Sc (Im-3m): theory against experiment

Lattice constant a. Measurements give 3.752 Å (β, bcc, 1623 K). Calculations give 3.674 Å with PBE and 3.627 Å with PBEsol.